* rhombohedral YLaGa2O6 (R32): DFT-PBE one-third of the trace of the high-frequency dielectric tensor 4.836, directionally averaged long-wavelength refractive index 2.199, linear birefringence (e-ray index minus o-ray index) -0.073